First-principles data

[r2SCAN] Fr2NbSeBr5 (100) (I4mm), slab thickness = 3.8 Å: ionization potential = 6.17 eV
[SG4] SrAu2ZnSn (100) (I-4m2), slab thickness = 6.6 Å (remark: doubtful: it includes the strain energy of another functional's geometry): surface energy = 0.87 J/m2
[vdW-DF-cx] Y5PtTe4 (110) (I4/mmm), slab thickness = 8.9 Å (remark: doubtful: it includes the strain energy of another functional's geometry): surface energy = 0.75 J/m2
[HSE06] Li2PdTeO6 (R3): calculated widest gap near the Fermi level = 3.691 eV, calculated gap between filled and empty levels = 3.691 eV
[HISS] Mo4S5Se2Te, nanosheet (remark: doubtful): electron affinity = 3.80 eV
[AM05] MgRuRhSi (110) (F-43m), slab thickness = 10.5 Å: work function = 4.05 eV
[vdW-DF-C09] TiSiO4 (titanium orthosilicate) (P63mc) (remark: doubtful: it includes the strain energy of another functional's geometry): formation energy = -2.89 eV/atom
[HSEsol] V4CoRu3 (Im-3m): bulk modulus = 247 GPa
[r2SCAN] ordered Ba0.5Sr0.5O (11-20) (P-6m2), slab thickness = 7.3 Å: surface energy = 0.76 J/m2
[HSE06] HfPd9Bi2 (P4/mmm), neutral native hafnium interstitial, 24-site supercell, all Δμ = 0 relative to the elemental phases (remark: doubtful: it includes the strain energy of another functional's geometry): formation energy = 5.58 eV
[LAK] B3P2As (P3m1), neutral As vacancy, 24-atom cell (remark: doubtful: the moment doesn't fit the electron count, so bands are partly filled on this k-mesh): net spin moment of the cell = 0.713 μB, largest spin moment on one atom = 0.266 μB
[AM05] ScPd5Te (P4/mmm): density of states within about 0.4 eV of the Fermi level = 0.385 states/eV per atom
[r2SCAN] Mg2Cd2Zn2Se5S (C2): hole mass (harmonic mean over directions) = 0.416 m_e
[r2SCAN-L] Ni2VPO7 (Cm), gold replacing nickel, 1 out of 6 (remark: doubtful): calculated widest gap near the Fermi level = 0.603 eV
[SG4] KBH4 (P42/nmc), (100) surface, 9.3 Å film: electron affinity = 0.96 eV
[PBEsol] Ruddlesden-Popper SrGd2Al2O7, neutral oxygen vacancy defect (site 1 of 3), 48-site supercell, all Δμ = 0 relative to the elemental phases: formation energy = 6.72 eV
[HSE06] rock-salt CaO (Fm-3m), Si substituting for O, 1 in 16 (remark: doubtful): calculated widest gap near the Fermi level = 1.502 eV [lab value: undoped CaO (rocksalt, Fm-3m): band gap 6.9 eV]
[HSE06] Sc2GaAl2N5 (Imm2), neutral aluminum vacancy defect (site 2 of 2), simulation box of 50 atoms: calculated widest gap near the Fermi level = 1.078 eV, calculated gap between filled and empty levels = 0.730 eV, net spin moment of the cell = 3 μB, largest spin moment on one atom = 0.663 μB
[PBEsol] LiO (lithium peroxide) (P-6m2), (11-20) face, slab thickness = 6.2 Å: electron affinity = 2.15 eV
[optB88-vdW] IrCuB (Fdd2), neutral Ir-on-B antisite, 24-atom cell: density of states within about 0.4 eV of the Fermi level = 0.419 states/eV per atom
[r2SCAN+SOC] D019 Ti3In, tin replacing indium, 1 out of 6: substitution energy = -0.63 eV
[r2SCAN] Zr3GaSe (Cmcm): formation energy = -0.84 eV/atom
[r2SCAN] WSiC2 (R3m), antimony replacing tungsten (site 2 of 4), Sb doping level: 25%: density of states within about 0.4 eV of the Fermi level = 0.339 states/eV per atom
[r2SCAN] Sc2Zn3Al (P63/mmc): lattice constant a = 5.267 Å, lattice constant c = 8.409 Å, density = 5.147 g/cm³, mean distance to the nearest neighbour = 2.704 Å, shortest distance between two atoms = 2.528 Å
[MEAM (force field)] MnFeCo2Ni6 (P21/m): volume = 11.2 Å³/atom
[EV93] Sr4PtAg (P4/mmm): density of states within about 0.4 eV of the Fermi level = 0.675 states/eV per atom
[HSE06] Sr3Ni3Ga4 (R3m), neutral gallium vacancy defect (6-fold site), 30-site supercell, all Δμ = 0 relative to the elemental phases (remark: doubtful: it includes the strain energy of another functional's geometry): formation energy = 2.08 eV
[PBEsol] Ba2Pd4InSn3 (C222), zinc replacing palladium (site 2 of 3), 1 out of 12: density of states within about 0.4 eV of the Fermi level = 0.575 states/eV per atom
[BEEF-vdW] Pt6Pd4Si5 (C2), Co substituting for Pt (site 5 of 6), 1 in 12 (remark: doubtful: it includes the strain energy of another functional's geometry): substitution energy = 0.61 eV
[rVV10] ZrSnSe4 (Pmn21), nanosheet, 3 ML: cleavage energy = 0.41 J/m2
[PBEsol] In2Al5P3As4 (R3m), S substituting for As (site 3 of 4), 1 in 12 (remark: doubtful: it relaxed to a cell whose proportions differ from the given one's by over 8%): substitution energy = 0.21 eV
[PBEsol+DMFT] RhNi4Cu4 (100) (I4/mmm), slab thickness = 7.6 Å: calculated band gap = 0.00 eV